Relaxed structures from a DFT study of these cases:
- interstitial F in NiSi2 (Fm-3m)
- a neutral Ni vacancy in NiSi2 (Fm-3m)
- F trapped at a vacancy of Ni in NiSi2 (Fm-3m)
- a neutral Si vacancy in NiSi2 (Fm-3m)
- F trapped at a vacancy of Si in NiSi2 (Fm-3m)
- F migration by the interstitial mechanism in NiSi2 (Fm-3m)

They can include metastable forms, forms that only their symmetry keeps from distorting, and reference structures, such as a clean host or a free molecule. Many lattices were held, and may come from another functional. Learned potentials proposed many of the starting structures, and made any amorphous part.

A supercell (1 F, 64 Ni and 128 Si atoms), relaxed in r2SCAN:
193
Lattice="0 10.7692 10.7692 10.7692 0 10.7692 10.7692 10.7692 0" pbc="T T T"
Ni 8.077 8.077 -0.001
Si 1.336 1.335 1.336
Si 4.05 4.048 1.335
Si 6.733 6.733 1.346
Si 9.421 9.421 1.346
F 2.692 2.694 2.692
Ni 8.081 5.39 2.692
Ni 5.39 8.08 2.692
Ni 10.764 8.072 2.692
Ni 8.073 10.762 2.692
Si 4.05 1.335 4.049
Si 1.335 4.048 4.049
Si 4.05 4.048 4.05
Si 6.74 4.045 4.046
Si 4.046 6.739 4.046
Si 6.733 6.732 4.038
Si 9.422 6.732 4.039
Si 6.732 9.421 4.04
Si 9.421 9.42 4.039
Si 12.108 9.414 4.046
Si 9.414 12.107 4.046
Si 12.106 12.104 4.05
Ni 8.081 2.692 5.391
Ni 5.397 5.396 5.397
Ni 10.768 5.386 5.386
Ni 2.692 8.081 5.39
Ni 8.077 8.076 5.386
Ni 13.462 8.073 5.391
Ni 5.386 10.768 5.386
Ni 10.758 10.757 5.396
Ni 8.073 13.461 5.391
Ni 13.462 13.461 5.444
Si 6.734 1.346 6.733
Si 4.046 4.045 6.74
Si 6.733 4.038 6.733
Si 9.422 4.039 6.732
Si 1.346 6.733 6.733
Si 4.039 6.732 6.733
Si 6.734 6.734 6.734
Si 9.422 6.731 6.731
Si 12.114 6.731 6.732
Si 4.04 9.421 6.732
Si 6.731 9.421 6.731
Si 9.42 9.419 6.734
Si 12.115 9.42 6.733
Si 14.808 9.421 6.733
Si 6.732 12.114 6.732
Si 9.421 12.114 6.733
Si 12.108 12.107 6.74
Si 14.815 12.108 6.74
Si 9.421 14.808 6.733
Si 12.108 14.815 6.74
Ni 8.077 -0.002 8.077
Ni 5.391 2.692 8.081
Ni 10.764 2.692 8.073
Ni 2.692 5.39 8.081
Ni 8.077 5.385 8.077
Ni 13.462 5.39 8.074
Ni -0.001 8.076 8.077
Ni 5.386 8.076 8.077
Ni 10.767 8.076 8.077
Ni 16.156 8.077 8.077
Ni 2.693 10.763 8.073
Ni 8.077 10.767 8.076
Ni 13.461 10.762 8.081
Ni 5.391 13.461 8.073
Ni 10.764 13.461 8.08
Ni 8.077 16.155 8.078
Si 9.421 1.346 9.421
Si 6.732 4.039 9.422
Si 9.421 4.038 9.421
Si 12.108 4.045 9.414
Si 4.04 6.731 9.421
Si 6.732 6.731 9.422
Si 9.42 6.733 9.42
Si 12.115 6.732 9.421
Si 14.808 6.733 9.421
Si 1.346 9.421 9.421
Si 4.039 9.42 9.421
Si 6.734 9.419 9.419
Si 9.422 9.421 9.422
Si 12.114 9.421 9.422
Si 14.809 9.421 9.422
Si 17.502 9.422 9.423
Si 4.046 12.107 9.414
Si 6.733 12.114 9.421
Si 9.422 12.114 9.421
Si 12.114 12.114 9.42
Si 14.809 12.114 9.421
Si 17.502 12.114 9.422
Si 6.733 14.808 9.421
Si 9.422 14.808 9.422
Si 12.114 14.808 9.42
Si 14.809 14.808 9.421
Si 9.423 17.501 9.422
Si 12.115 17.501 9.422
Ni 8.073 2.692 10.764
Ni 5.386 5.386 10.768
Ni 10.757 5.396 10.757
Ni 2.693 8.072 10.763
Ni 8.076 8.076 10.767
Ni 13.461 8.08 10.764
Ni 5.396 10.757 10.757
Ni 10.767 10.767 10.767
Ni 16.155 10.768 10.768
Ni 8.081 13.461 10.763
Ni 13.461 13.461 10.767
Ni 10.768 16.155 10.768
Si 9.415 4.045 12.108
Si 12.105 4.049 12.105
Si 6.733 6.731 12.114
Si 9.421 6.732 12.115
Si 12.108 6.738 12.108
Si 14.815 6.739 12.109
Si 4.046 9.413 12.108
Si 6.733 9.42 12.115
Si 9.422 9.421 12.114
Si 12.114 9.42 12.114
Si 14.809 9.42 12.114
Si 17.501 9.421 12.114
Si 4.05 12.104 12.105
Si 6.74 12.107 12.108
Si 9.42 12.114 12.114
Si 12.114 12.114 12.114
Si 14.809 12.115 12.115
Si 17.503 12.114 12.114
Si 20.183 12.108 12.108
Si 6.74 14.815 12.108
Si 9.42 14.808 12.114
Si 12.115 14.808 12.115
Si 14.809 14.808 12.115
Si 17.503 14.809 12.114
Si 9.422 17.501 12.115
Si 12.115 17.502 12.114
Si 14.809 17.502 12.114
Si 12.109 20.183 12.108
Ni 8.074 5.39 13.462
Ni 13.462 5.442 13.462
Ni 5.391 8.072 13.462
Ni 10.764 8.08 13.461
Ni 8.081 10.762 13.461
Ni 13.461 10.766 13.461
Ni 5.444 13.461 13.461
Ni 10.767 13.461 13.461
Ni 16.157 13.461 13.462
Ni 21.48 13.461 13.462
Ni 13.462 16.156 13.462
Ni 13.463 21.479 13.462
Si 9.421 6.733 14.808
Si 12.109 6.739 14.815
Si 6.733 9.421 14.808
Si 9.422 9.421 14.809
Si 12.114 9.42 14.809
Si 14.809 9.42 14.809
Si 6.74 12.108 14.815
Si 9.421 12.114 14.809
Si 12.115 12.114 14.809
Si 14.808 12.114 14.808
Si 17.503 12.114 14.809
Si 9.421 14.808 14.809
Si 12.115 14.808 14.808
Si 14.809 14.809 14.809
Si 17.503 14.809 14.809
Si 20.184 14.815 14.815
Si 12.115 17.502 14.809
Si 14.809 17.503 14.809
Si 17.502 17.501 14.809
Si 14.816 20.183 14.816
Ni 8.077 8.077 16.156
Ni 10.768 10.768 16.155
Ni 13.462 13.462 16.157
Ni 16.156 16.156 16.156
Ni 21.527 16.165 16.166
Ni 16.166 21.527 16.166
Si 9.423 9.422 17.501
Si 12.115 9.421 17.501
Si 9.422 12.114 17.502
Si 12.115 12.114 17.503
Si 14.809 12.114 17.503
Si 12.115 14.809 17.503
Si 14.809 14.809 17.503
Si 17.502 14.809 17.502
Si 14.809 17.501 17.502
Si 17.502 17.501 17.502
Si 20.189 17.503 17.504
Si 17.504 20.189 17.504
Si 12.109 12.108 20.183
Si 14.816 14.815 20.184
Si 17.504 17.503 20.189
Si 20.189 20.189 20.189
Ni 13.462 13.461 21.48
Ni 16.166 16.166 21.527
Ni 21.527 21.527 21.527

A supercell (1 F, 63 Ni and 128 Si atoms), relaxed in r2SCAN:
192
Lattice="0 10.7692 10.7692 10.7692 0 10.7692 10.7692 10.7692 0" pbc="T T T"
F 10.766 9.856 0.916
Si 1.366 1.413 1.29
Si 4.072 4.067 1.345
Si 6.746 6.739 1.346
Si 9.238 9.203 1.57
Ni 2.662 0.01 2.661
Ni 5.388 2.693 2.697
Ni 2.699 5.387 2.688
Ni 5.383 8.075 2.695
Ni 10.768 7.924 2.845
Si 4.016 1.351 4.019
Si 1.344 4.048 4.028
Si 4.041 4.042 4.039
Si 6.729 4.034 4.045
Si 4.043 6.732 4.039
Si 6.732 6.728 4.042
Si 6.742 9.425 4.032
Si 9.43 12.12 4.042
Si 12.106 12.118 4.043
Si 9.41 6.64 4.132
Si 9.432 9.409 4.076
Si 12.104 9.41 4.076
Ni 2.685 2.703 5.376
Ni 8.076 2.692 5.392
Ni 5.386 5.385 5.387
Ni 8.074 8.073 5.396
Ni 13.462 8.072 5.395
Ni 5.412 10.777 5.365
Ni 10.767 10.761 5.401
Ni 16.122 10.775 5.364
Ni 10.769 5.295 5.475
Si 6.7 1.357 6.712
Si 4.029 4.045 6.724
Si 6.727 4.037 6.733
Si 1.345 6.737 6.717
Si 4.04 6.734 6.728
Si 6.729 6.727 6.737
Si 9.421 6.714 6.745
Si 12.116 6.713 6.746
Si 4.068 9.428 6.705
Si 6.733 9.423 6.731
Si 12.113 9.41 6.749
Si 14.804 9.421 6.73
Si 6.743 12.123 6.722
Si 9.421 12.122 6.725
Si 12.115 12.12 6.725
Si 14.794 12.121 6.724
Si 9.426 14.813 6.724
Si 12.111 14.813 6.725
Si 9.424 3.969 6.802
Si 9.424 9.411 6.75
Ni 8.017 0.017 8.024
Ni 2.685 5.393 8.065
Ni 8.075 5.38 8.078
Ni 5.386 8.076 8.077
Ni 10.768 8.057 8.091
Ni 8.078 10.771 8.074
Ni 13.457 10.77 8.074
Ni 5.404 13.469 8.07
Ni 10.769 13.464 8.074
Ni 16.133 13.468 8.069
Ni 10.769 2.59 8.18
Si 9.419 4.023 9.431
Si 12.119 4.022 9.433
Si 6.702 4.057 9.411
Si 6.727 6.729 9.421
Si 9.419 6.713 9.435
Si 12.119 6.713 9.434
Si 14.81 6.727 9.423
Si 4.017 6.75 9.416
Si 4.044 9.434 9.405
Si 6.732 9.424 9.419
Si 9.422 9.419 9.425
Si 12.116 9.417 9.426
Si 14.806 9.422 9.419
Si 17.493 9.432 9.405
Si 1.361 9.474 9.357
Si 4.046 12.128 9.412
Si 6.734 12.12 9.42
Si 9.425 12.114 9.424
Si 12.112 12.114 9.425
Si 14.803 12.118 9.419
Si 17.491 12.127 9.411
Si 6.744 14.814 9.418
Si 9.422 14.813 9.417
Si 12.116 14.812 9.416
Si 14.794 14.816 9.415
Si 9.431 17.495 9.419
Si 12.107 17.496 9.417
Si 9.451 1.206 9.562
Ni 8.019 2.744 10.75
Ni 5.354 5.406 10.761
Ni 10.769 5.379 10.784
Ni 2.662 8.109 10.758
Ni 8.075 8.075 10.768
Ni 13.464 8.073 10.769
Ni 5.397 10.773 10.767
Ni 10.769 10.765 10.774
Ni 16.14 10.772 10.766
Ni 8.081 13.464 10.769
Ni 13.459 13.464 10.767
Ni 10.77 16.137 10.776
Ni 5.418 16.176 10.763
Si 9.405 4.036 12.114
Si 12.134 4.037 12.115
Si 6.721 6.731 12.11
Si 9.422 6.73 12.116
Si 12.116 6.729 12.116
Si 14.817 6.731 12.112
Si 4.079 9.433 12.106
Si 6.738 9.423 12.117
Si 9.421 9.419 12.12
Si 12.116 9.418 12.12
Si 14.799 9.422 12.116
Si 17.458 9.433 12.105
Si 4.045 12.134 12.107
Si 6.732 12.12 12.117
Si 9.422 12.113 12.121
Si 12.115 12.113 12.119
Si 14.805 12.12 12.115
Si 17.493 12.134 12.104
Si 20.17 12.181 12.063
Si 6.734 14.808 12.118
Si 9.425 14.79 12.128
Si 12.113 14.789 12.128
Si 14.804 14.808 12.115
Si 17.467 14.835 12.111
Si 9.434 17.461 12.128
Si 12.105 17.463 12.129
Si 14.793 17.508 12.114
Si 12.297 19.972 12.334
Ni 18.872 10.78 13.431
Ni 10.769 2.702 13.462
Ni 8.069 5.387 13.454
Ni 10.769 8.072 13.466
Ni 8.074 10.77 13.466
Ni 13.463 10.77 13.464
Ni 10.769 13.448 13.481
Ni 16.151 13.462 13.462
Ni 8.075 16.143 13.468
Ni 13.463 16.143 13.466
Ni 16.154 18.843 13.463
Si 9.415 6.73 14.806
Si 12.123 6.732 14.808
Si 6.72 9.426 14.807
Si 9.422 9.422 14.809
Si 12.115 9.422 14.808
Si 14.816 9.428 14.808
Si 6.728 12.116 14.813
Si 9.419 12.104 14.825
Si 12.118 12.104 14.825
Si 14.81 12.118 14.81
Si 17.518 12.121 14.789
Si 9.422 14.793 14.826
Si 12.116 14.793 14.826
Si 14.808 14.801 14.812
Si 17.497 14.811 14.804
Si 20.192 14.819 14.798
Si 14.806 17.497 14.81
Si 17.495 17.5 14.806
Si 14.793 20.193 14.8
Si 12.127 17.407 14.899
Ni 10.768 5.389 16.146
Ni 18.852 13.473 16.145
Ni 8.069 8.082 16.151
Ni 13.467 8.085 16.152
Ni 10.768 10.754 16.159
Ni 13.462 13.461 16.159
Ni 16.151 16.152 16.153
Si 9.404 9.423 17.502
Si 12.132 9.424 17.502
Si 9.419 12.106 17.517
Si 12.118 12.107 17.516
Si 14.833 12.127 17.484
Si 14.811 14.805 17.502
Si 17.508 14.814 17.493
Si 14.809 17.494 17.504
Si 17.497 17.5 17.496
Si 20.192 17.507 17.488
Si 17.467 20.194 17.473
Si 12.113 14.737 17.57
Ni 10.768 8.072 18.832
Ni 13.515 10.788 18.798
Ni 13.463 16.148 18.846
Ni 18.852 16.161 18.835
Ni 16.151 18.841 18.845
Si 20.176 20.247 20.123
Si 14.839 14.828 20.181
Si 17.523 17.52 20.187
Si 12.086 11.978 20.334
Ni 13.524 13.517 21.521
Ni 18.878 18.879 21.528

A supercell (1 F, 63 Ni and 128 Si atoms), relaxed in r2SCAN:
192
Lattice="0 10.7692 10.7692 10.7692 0 10.7692 10.7692 10.7692 0" pbc="T T T"
Si 1.177 1.27 1.33
Si 3.989 4.004 1.343
Si 6.697 6.682 1.332
Si 9.163 9.214 1.556
Ni 5.373 2.696 2.686
Ni 2.713 5.402 2.701
Ni 5.409 8.084 2.686
Ni 13.451 10.797 2.722
Ni 0.024 2.807 2.811
Ni 8.048 10.804 2.802
Si 4.046 1.35 4.048
Si 4.049 4.043 4.046
Si 6.731 4.036 4.031
Si 4.066 6.736 4.034
Si 6.743 6.732 4.039
Si 9.419 6.757 4.014
Si 12.115 9.436 4.046
Si 1.397 4.07 4.08
Si 6.694 9.438 4.093
Si 9.434 9.446 4.085
Si 12.122 12.146 4.066
Si 9.428 12.158 4.093
Ni 5.403 0.004 5.397
Ni 2.727 2.696 5.414
Ni 5.398 5.385 5.387
Ni 2.711 8.068 5.368
Ni 8.078 8.084 5.393
Ni 13.461 8.082 5.383
Ni 10.773 10.78 5.412
Ni 10.777 16.141 5.388
Si 6.773 1.332 6.739
Si 4.084 4.024 6.747
Si 6.749 4.04 6.73
Si 9.419 4.094 6.676
Si 1.395 6.682 6.694
Si 4.047 6.726 6.728
Si 6.73 6.741 6.736
Si 9.429 6.743 6.724
Si 12.115 6.742 6.724
Si 6.715 9.427 6.736
Si 9.415 9.432 6.749
Si 12.128 9.43 6.736
Si 14.817 9.423 6.729
Si 9.409 12.119 6.748
Si 12.134 12.117 6.74
Si 14.839 12.117 6.748
Si 9.421 14.801 6.736
Si 12.125 14.801 6.737
Si 3.984 9.427 6.77
Si 6.697 12.117 6.753
Ni 0.022 7.948 7.952
Ni 5.44 2.677 8.093
Ni 2.726 5.357 8.074
Ni 8.082 5.4 8.072
Ni 13.46 5.4 8.076
Ni 5.371 8.086 8.075
Ni 10.772 8.085 8.077
Ni 8.056 10.771 8.087
Ni 13.484 10.77 8.085
Ni 10.774 13.458 8.079
Si 9.495 1.446 9.325
Si 6.772 4.033 9.436
Si 12.104 4.043 9.414
Si 9.44 4.061 9.397
Si 4.042 6.726 9.421
Si 6.726 6.737 9.416
Si 9.423 6.742 9.424
Si 12.114 6.734 9.425
Si 14.809 6.732 9.416
Si 3.999 9.421 9.424
Si 6.706 9.424 9.433
Si 9.414 9.425 9.426
Si 12.124 9.424 9.424
Si 14.829 9.419 9.428
Si 17.527 9.412 9.425
Si 3.972 12.094 9.445
Si 6.695 12.107 9.432
Si 9.414 12.112 9.425
Si 12.124 12.111 9.427
Si 14.842 12.11 9.427
Si 17.548 12.097 9.443
Si 6.696 14.785 9.421
Si 9.409 14.79 9.418
Si 12.133 14.797 9.419
Si 14.838 14.791 9.421
Si 9.426 17.446 9.377
Si 12.12 17.476 9.391
Si 1.163 9.437 9.502
Ni 8.055 18.748 10.737
Ni 13.445 18.823 10.744
Ni 13.361 2.642 10.785
Ni 8.148 2.679 10.779
Ni 16.1 5.34 10.765
Ni 5.401 5.374 10.765
Ni 10.764 5.399 10.775
Ni 8.068 8.079 10.77
Ni 13.469 8.075 10.77
Ni 5.36 10.761 10.779
Ni 10.768 10.766 10.77
Ni 16.175 10.761 10.78
Ni 8.056 13.452 10.767
Ni 13.483 13.453 10.767
Ni 10.771 16.127 10.756
F 20.316 10.406 11.188
Si 12.109 4.052 12.143
Si 6.716 6.74 12.118
Si 9.415 6.739 12.119
Si 12.121 6.73 12.118
Si 14.815 6.732 12.119
Si 3.985 9.427 12.114
Si 6.715 9.426 12.112
Si 9.416 9.421 12.116
Si 12.118 9.42 12.117
Si 14.807 9.419 12.118
Si 17.492 9.419 12.123
Si 4.002 12.116 12.119
Si 6.707 12.106 12.114
Si 9.414 12.111 12.112
Si 12.123 12.111 12.11
Si 14.827 12.111 12.119
Si 17.53 12.115 12.128
Si 6.717 14.803 12.113
Si 9.413 14.79 12.105
Si 12.126 14.801 12.105
Si 14.817 14.808 12.113
Si 17.524 14.803 12.11
Si 9.435 17.451 12.093
Si 12.113 17.492 12.1
Si 14.804 17.493 12.097
Si 12.122 20.242 12.072
Si 9.435 4.079 12.156
Si 20.214 12.283 12.276
Ni 10.772 13.46 13.45
Ni 10.77 18.889 13.417
Ni 16.118 18.861 13.445
Ni 10.77 8.073 13.464
Ni 8.067 10.768 13.459
Ni 13.467 10.768 13.462
Ni 16.166 13.468 13.455
Ni 8.078 16.147 13.456
Ni 13.46 16.154 13.451
Ni 18.827 16.172 13.474
Si 9.426 6.726 14.812
Si 12.116 6.727 14.811
Si 6.716 9.42 14.798
Si 9.414 9.419 14.799
Si 12.12 9.418 14.809
Si 14.813 9.42 14.808
Si 6.727 12.122 14.803
Si 9.422 12.113 14.796
Si 12.112 12.113 14.803
Si 14.808 12.121 14.805
Si 9.429 14.814 14.795
Si 12.114 14.813 14.793
Si 14.804 14.807 14.796
Si 17.49 14.813 14.818
Si 12.12 17.533 14.772
Si 14.796 17.502 14.803
Si 17.466 17.507 14.8
Si 14.807 20.209 14.816
Si 17.457 12.128 14.86
Si 20.156 14.844 14.857
Ni 10.763 10.763 16.14
Ni 8.082 13.465 16.14
Ni 13.46 13.461 16.136
Ni 10.774 16.201 16.106
Ni 18.826 18.833 16.137
Ni 16.095 10.773 16.203
Ni 18.817 13.47 16.188
Ni 16.133 16.151 16.154
Si 12.134 14.857 17.448
Si 9.434 9.381 17.463
Si 12.106 9.394 17.488
Si 9.439 12.139 17.478
Si 12.103 12.124 17.494
Si 14.735 12.1 17.538
Si 14.788 14.806 17.501
Si 17.452 14.793 17.514
Si 20.157 17.444 17.456
Si 14.806 17.508 17.499
Si 17.489 17.489 17.493
Si 17.526 20.197 17.507
Ni 10.79 13.566 18.74
Ni 18.815 16.12 18.836
Ni 16.167 18.85 18.839
Ni 8.148 10.759 18.863
Ni 13.353 10.752 18.903
Ni 16.097 13.443 18.863
Si 20.226 20.027 20.027
Si 14.741 14.772 20.207
Si 17.464 17.452 20.181
Si 11.929 12.058 20.255

A supercell (1 F, 63 Ni and 128 Si atoms), relaxed in r2SCAN:
192
Lattice="0 10.7692 10.7692 10.7692 0 10.7692 10.7692 10.7692 0" pbc="T T T"
F 0.131 1.191 1.196
Si 6.733 6.725 1.336
Si 4.036 4.032 1.35
Si 9.358 9.402 1.354
Ni 5.391 2.696 2.697
Ni 2.73 5.408 2.705
Ni 5.415 8.091 2.685
Si 4.036 1.35 4.033
Si 4.052 4.035 4.035
Si 6.742 4.034 4.035
Si 4.077 6.738 4.03
Si 6.745 6.735 4.035
Si 9.427 6.733 4.031
Si 6.752 9.436 4.035
Si 9.435 9.442 4.032
Si 12.108 9.448 4.035
Si 12.123 12.156 3.985
Si 1.405 4.094 4.094
Si 9.445 12.164 4.096
Ni 2.731 2.705 5.407
Ni 0.012 5.418 5.418
Ni 5.406 5.382 5.382
Ni 10.762 5.386 5.387
Ni 2.728 8.069 5.369
Ni 8.092 8.081 5.378
Ni 13.441 8.071 5.389
Ni 5.404 10.77 5.374
Ni 10.76 10.772 5.399
Ni 16.158 10.769 5.395
Si 6.734 1.336 6.726
Si 4.077 4.029 6.739
Si 6.745 4.035 6.736
Si 9.427 4.03 6.734
Si 1.396 6.708 6.709
Si 4.064 6.726 6.726
Si 6.756 6.725 6.725
Si 9.426 6.733 6.733
Si 12.104 6.732 6.732
Si 4.078 9.409 6.708
Si 6.745 9.423 6.723
Si 9.423 9.428 6.734
Si 12.108 9.427 6.728
Si 14.795 9.423 6.72
Si 6.72 12.117 6.743
Si 9.418 12.121 6.743
Si 12.122 12.124 6.693
Si 14.824 12.118 6.738
Si 9.421 14.823 6.74
Si 12.132 14.812 6.731
Ni 0.013 7.987 7.987
Ni 2.747 10.741 8.022
Ni 5.416 2.684 8.091
Ni 10.76 2.684 8.075
Ni 2.728 5.369 8.069
Ni 8.092 5.378 8.081
Ni 13.442 5.389 8.072
Ni 5.417 8.066 8.067
Ni 10.765 8.08 8.081
Ni 16.125 8.068 8.068
Ni 8.071 10.773 8.081
Ni 13.458 10.774 8.067
Ni 10.773 13.469 8.066
Si 1.455 9.267 9.268
Si 9.358 1.354 9.405
Si 6.752 4.035 9.436
Si 9.435 4.033 9.443
Si 12.108 4.035 9.448
Si 4.079 6.707 9.409
Si 6.746 6.723 9.424
Si 9.423 6.734 9.429
Si 12.108 6.728 9.427
Si 14.795 6.72 9.423
Si 4.074 9.418 9.419
Si 6.734 9.426 9.426
Si 9.418 9.423 9.424
Si 12.114 9.422 9.422
Si 14.796 9.42 9.42
Si 17.472 9.413 9.414
Si 4.039 12.112 9.438
Si 6.721 12.116 9.424
Si 9.421 12.119 9.423
Si 12.115 12.116 9.414
Si 14.808 12.115 9.415
Si 17.511 12.102 9.431
Si 6.713 14.805 9.425
Si 9.416 14.806 9.42
Si 12.126 14.806 9.413
Si 14.828 14.799 9.425
Si 9.424 17.477 9.397
Si 12.133 17.463 9.399
Si 0.099 10.637 10.639
Ni 2.747 8.021 10.742
Ni 5.404 5.373 10.77
Ni 10.761 5.399 10.772
Ni 16.157 5.394 10.769
Ni 8.071 8.081 10.773
Ni 13.458 8.067 10.774
Ni 5.387 10.77 10.771
Ni 10.767 10.768 10.768
Ni 16.144 10.766 10.767
Ni 8.064 13.463 10.767
Ni 13.465 13.465 10.765
Ni 18.846 13.473 10.81
Ni 10.772 16.156 10.759
Si 6.72 6.743 12.117
Si 9.418 6.743 12.121
Si 12.122 6.694 12.124
Si 14.824 6.737 12.118
Si 4.039 9.438 12.112
Si 6.721 9.424 12.117
Si 9.421 9.423 12.12
Si 12.115 9.414 12.117
Si 14.808 9.415 12.116
Si 17.511 9.43 12.102
Si 3.935 12.12 12.12
Si 6.694 12.117 12.118
Si 9.409 12.116 12.116
Si 12.111 12.114 12.115
Si 14.798 12.118 12.119
Si 17.443 12.124 12.124
Si 6.723 14.811 12.115
Si 9.419 14.811 12.11
Si 12.112 14.811 12.114
Si 14.8 14.82 12.117
Si 17.494 14.822 12.136
Si 9.422 17.5 12.102
Si 12.117 17.516 12.099
Si 14.824 17.484 12.112
Si 12.123 3.985 12.156
Si 9.445 4.097 12.164
Si 12.238 20.152 12.164
Si 20.032 12.371 12.372
Ni 10.773 8.066 13.469
Ni 8.064 10.767 13.464
Ni 13.465 10.765 13.466
Ni 18.846 10.809 13.472
Ni 10.763 13.463 13.463
Ni 16.129 13.479 13.479
Ni 8.08 16.157 13.456
Ni 13.445 16.168 13.46
Ni 18.815 16.189 13.475
Ni 10.76 18.842 13.454
Ni 16.141 18.847 13.458
Ni 13.522 21.495 13.535
Ni 21.465 13.697 13.697
Si 9.421 6.739 14.823
Si 12.131 6.731 14.813
Si 6.713 9.424 14.806
Si 9.416 9.42 14.807
Si 12.126 9.413 14.807
Si 14.828 9.424 14.8
Si 6.723 12.115 14.812
Si 9.419 12.11 14.811
Si 12.112 12.113 14.812
Si 14.8 12.116 14.821
Si 17.494 12.134 14.822
Si 9.419 14.809 14.81
Si 12.108 14.811 14.812
Si 14.779 14.814 14.815
Si 17.483 14.821 14.821
Si 12.099 17.509 14.807
Si 14.791 17.512 14.808
Si 17.467 17.513 14.812
Si 14.816 20.181 14.834
Si 20.115 14.917 14.917
Ni 18.822 18.841 16.147
Ni 10.772 10.759 16.157
Ni 8.08 13.456 16.158
Ni 13.445 13.459 16.169
Ni 18.814 13.475 16.189
Ni 16.13 16.157 16.157
Si 9.424 9.397 17.478
Si 12.133 9.399 17.463
Si 9.422 12.102 17.501
Si 12.116 12.098 17.517
Si 14.824 12.111 17.485
Si 12.099 14.806 17.511
Si 14.791 14.808 17.512
Si 17.467 14.811 17.514
Si 14.783 17.499 17.499
Si 17.479 17.499 17.5
Si 20.162 17.484 17.485
Si 17.482 20.182 17.497
Ni 16.14 13.457 18.848
Ni 18.822 16.146 18.841
Ni 18.828 21.51 18.821
Si 20.158 20.071 20.071
Si 12.237 12.163 20.154
Si 14.815 14.833 20.182
Si 17.482 17.495 20.182
Ni 13.521 13.534 21.496
Ni 18.827 18.819 21.51
